cubic BAs (F-43m), Ir incorporated on the B sublattice (Ir<sub>B</sub>)
functional: DFT-HSE06
distance from the Ir atom to its nearest neighbour, As (charge 0): 2.25 Å
displacement of the Ir atom from the lattice site (charge 0): 0.28 Å
distance from the Ir atom to its nearest neighbour, As (charge -1): 2.26 Å
displacement of the Ir atom from the lattice site (charge -1): 0.28 Å